Computed values

| Crystal | Space group | System | Functional | Remark | Result |
|---|---|---|---|---|---|
| trigonal In6PAs5 | P3m1 | - | PET-MAD-S 1.6+D3(BJ) (machine-learned potential) | - | B0 60 GPa |
| monoclinic AlGaSSe2 | Cc | - | vdW-DF3-opt2 | doubtful: it includes the strain energy of another functional's geometry | formation energy per atom -0.76 eV atom⁻¹ |
| cubic LuCo4Ga | F-43m | - | mBEEF | - | net magnetization 0.80 μB/atom |
| La3SnO | Pm-3m | - | PET-OMAD-S (machine-learned potential) | - | G_VRH 24.93 GPa; Hill Young's modulus EH 66.66 GPa; single-crystal elastic constant C11 118.8 GPa; single-crystal elastic constant C12 42.63 GPa; single-crystal elastic constant C44 18.65 GPa; Voigt-Reuss-Hill Poisson ratio ν_VRH 0.337 |
| LuMoO4I | C2/m | - | B3LYP | without LO-TO splitting | maximum zone-center phonon frequency (no LO-TO splitting) 954 cm^-1 |
| tetragonal Rh6CuNiAl4 | I4/mmm | - | r²SCAN | without LO-TO splitting | maximum zone-center phonon frequency (no LO-TO splitting) 375 cm^-1 |
| ZrPd2P2 | P-3m1 | - | PBEsol | without LO-TO splitting | maximum zone-center phonon frequency (no LO-TO splitting) 332 cm^-1 |
| rhombohedral TaW2B6 | R-3m | -0.5% [11-20] uniaxial strain | r²SCAN | - | strain averaged over the two transverse directions 0.152 % |